crystal  symmetry  system  functional  remark  result
cubic RuAl intermetallic  Pm-3m, no. 221  anti-site disordering, chemical long-range order 0.91 (1 ordered, 0 random), started with aligned moments, no lattice vibrations, averaged over all directions, both spin channels combined as parallel resistors  PBEsol + Kubo-Greenwood  not checked against measurements; spin mixing could raise it  residual resistivity ρ0 44.1 uOhm cm
amorphous solid Ta₃₆Si₅₄C₁₀  -  prepared by melt quenching, static atoms  PBEsol + Kubo-Greenwood  the same calculation in r2SCAN missed its lab check on glasses; glasses richer in Si come out far too low; some light atoms bonded to each other; a learned potential made the glass  residual resistivity ρ0 170 uOhm cm
cubic Al₂Sc intermetallic  Fd-3m, no. 227  anti-site disordering, degree of long-range order η = 0.01, 1 for perfect order, 0 for a random alloy, no lattice vibrations, isotropic average  r²SCAN + Kubo-Greenwood on PBEsol geometries  not checked against measurements; the lattice partly rebuilt itself on relaxing; a cell changed shape, which a film might not allow  residual resistivity ρ0 137 uOhm cm
amorphous solid Ti₄₈Si₁₂O₄₀  -  prepared by melt quenching, static atoms  PBEsol + Kubo-Greenwood  the same calculation in r2SCAN missed its lab check on glasses; the true value may be far higher, owing to localization; a learned potential made the glass  residual resistivity ρ0 302 uOhm cm
Ru  P63/mmc  randomly placed Ni atoms on Ru sites, 3.1 per 100 lattice sites, atoms at rest, averaged over directions  PBEsol + Kubo-Greenwood  -  residual resistivity ρ0 7.6 uOhm cm; ρ_res/c (c = defect concentration) 2.4 μΩ cm per % of sites
amorphous Ni60Al15O25  -  melt-quenched, begun with parallel moments, atoms at rest, two spin channels in parallel  LDA + Kubo-Greenwood on PBEsol geometries  the same calculation in PBEsol missed its lab check on glasses; spin mixing could raise it; its elements have begun to separate, so it may depend on the cell's size; a learned potential made the glass  residual resistivity ρ0 203 uOhm cm
cubic NiAl intermetallic  Pm-3m, no. 221  Sn randomly substituted for Al, c = 25.0/100 per lattice site, or 50% relative to Al sites only, static ions, directional average  PBEsol + Kubo-Greenwood  the lattice partly rebuilt itself on relaxing; a cell changed shape, which a film might not allow  residual resistivity ρ0 37.6 uOhm cm; ρ_res/c (c = defect concentration) 1.5 μΩ cm per % of sites
orthorhombic Ni₂Si (nickel silicide)  Pnma, no. 62  Ni randomly substituted for Si, 12.0 per 100 lattice sites, i.e. 36% of the Si sublattice, ferromagnetic initialization, static lattice, directionally averaged, two-current model  PBEsol + Kubo-Greenwood  spin mixing could raise it; a cell changed shape, which a film might not allow  residual resistivity ρ0 61.1 uOhm cm; ρ_res/c (c = defect concentration) 5.1 μΩ cm per % of sites
cubic HfN (hafnium nitride)  Fm-3m, no. 225  Cu randomly substituted for Hf, c = 12.0/100 per lattice site, or 24% relative to Hf sites only, static ions, directional average  LDA + Kubo-Greenwood on PBEsol geometries  over 15% unsure, as the sampled cells differ; the lattice partly rebuilt itself on relaxing; not fully relaxed  residual resistivity ρ0 208 uOhm cm; ρ_res/c (c = defect concentration) 17 μΩ cm per % of sites
cubic CoSi₂ (cobalt silicide)  Fm-3m, no. 225  Cl randomly substituted for Co, c = 2.9/100 per lattice site, or 9% relative to Co sites only, static ions, directional average  r²SCAN + Kubo-Greenwood on PBEsol geometries  many defects may have changed form on relaxing  residual resistivity ρ0 81.0 uOhm cm; ρ_res/c (c = defect concentration) 28 μΩ cm per % of sites
amorphous Mo36Si54O10  -  melt-quenched, atoms at rest  PBEsol + Kubo-Greenwood  the same calculation in r2SCAN missed its lab check on glasses; the true value may be far higher, owing to localization; glasses richer in Si come out far too low; its elements have begun to separate, so it may depend on the cell's size; a learned potential made the glass  residual resistivity ρ0 318 uOhm cm
Cu  Fm-3m  randomly placed Ir atoms on Cu sites, 12.0 per 100 lattice sites, atoms at rest, averaged over directions  LDA + Kubo-Greenwood on PBEsol geometries  -  residual resistivity ρ0 69.0 uOhm cm; ρ_res/c (c = defect concentration) 5.7 μΩ cm per % of sites
cubic Ta  Im-3m, no. 229  Ir randomly substituted for Ta, mean over directions with stationary atoms, 3.0 defects for every 100 sites of the host lattice  r²SCAN + Kubo-Greenwood on PBEsol geometries  -  residual resistivity ρ0 6.3 uOhm cm; ρ_res/c (c = defect concentration) 2.1 μΩ cm per % of sites
hexagonal WC (tungsten carbide)  P-6m2, no. 187  Cu randomly substituted for W, c = 11.8/100 per lattice site, or 24% relative to W sites only, static ions, directional average  LDA + Kubo-Greenwood on PBEsol geometries  -  residual resistivity ρ0 254 uOhm cm; ρ_res/c (c = defect concentration) 22 μΩ cm per % of sites
amorphous solid Ta₂₄Ti₃₆N₄₀  -  prepared by melt quenching, static atoms  PBEsol + Kubo-Greenwood  the same calculation in r2SCAN missed its lab check on glasses; a learned potential made the glass  residual resistivity ρ0 209 uOhm cm
cubic Mo  Im-3m, no. 229  F randomly substituted for Mo, mean over directions with stationary atoms, 6.0 defects for every 100 sites of the host lattice  r²SCAN + Kubo-Greenwood on PBEsol geometries  many defects may have changed form on relaxing  residual resistivity ρ0 51.0 uOhm cm; ρ_res/c (c = defect concentration) 8.5 μΩ cm per % of sites
Rh  Fm-3m  randomly placed Ru atoms on Rh sites, 12.0 per 100 lattice sites, atoms at rest, averaged over directions  r²SCAN + Kubo-Greenwood on PBEsol geometries  -  residual resistivity ρ0 5.3 uOhm cm; ρ_res/c (c = defect concentration) 0.44 μΩ cm per % of sites
amorphous solid Mo₃₆Si₅₄N₁₀  -  prepared by melt quenching, static atoms  PBEsol + Kubo-Greenwood  the same calculation in r2SCAN missed its lab check on glasses; the true value may be far higher, owing to localization; glasses richer in Si come out far too low; quenched so fast that a real film may be bonded otherwise; a learned potential made the glass  residual resistivity ρ0 312 uOhm cm
cubic ZrN (zirconium nitride)  Fm-3m, no. 225  Ru randomly substituted for Zr, c = 12.0/100 per lattice site, or 24% relative to Zr sites only, static ions, directional average  r²SCAN + Kubo-Greenwood on PBEsol geometries  the true value may be far higher, owing to localization  residual resistivity ρ0 385 uOhm cm; ρ_res/c (c = defect concentration) 32 μΩ cm per % of sites
tetragonal CuAl₂ intermetallic  I4/mcm, no. 140  Sn randomly substituted for Al, c = 24.8/100 per lattice site, or 37% relative to Al sites only, static ions, directional average  PBEsol + Kubo-Greenwood  -  residual resistivity ρ0 10.9 uOhm cm; ρ_res/c (c = defect concentration) 0.44 μΩ cm per % of sites
Al  Fm-3m  randomly placed Ag atoms on Al sites, 2.9 per 100 lattice sites, atoms at rest, averaged over directions  PBEsol + Kubo-Greenwood  -  residual resistivity ρ0 2.8 uOhm cm; ρ_res/c (c = defect concentration) 0.97 μΩ cm per % of sites
TiSi2  Fddd  randomly placed Ar atoms on Si sites, 2.9 per 100 lattice sites, or 4% of the Si sites, atoms at rest, averaged over directions  r²SCAN + Kubo-Greenwood on PBEsol geometries  -  residual resistivity ρ0 81.6 uOhm cm; ρ_res/c (c = defect concentration) 29 μΩ cm per % of sites
cubic Mo₃Si (molybdenum silicide)  Pm-3n, no. 223  randomly located oxygen interstitial defects (O_i), mean over directions with stationary atoms, 6.2 defects for every 100 sites of the host lattice  LDA + Kubo-Greenwood on PBEsol geometries  not checked against measurements; the interstitials may not be on their most stable site; another site could change it twofold or more; not fully relaxed  residual resistivity ρ0 70.4 uOhm cm; ρ_res/c (c = defect concentration) 11 μΩ cm per % of sites
amorphous Ru36Si24O40  -  melt-quenched, atoms at rest  r²SCAN + Kubo-Greenwood on PBEsol geometries  this method missed its lab check on glasses; the true value may be far higher, owing to localization; glasses richer in Si come out far too low; its elements have begun to separate, so it may depend on the cell's size; a learned potential made the glass  residual resistivity ρ0 502 uOhm cm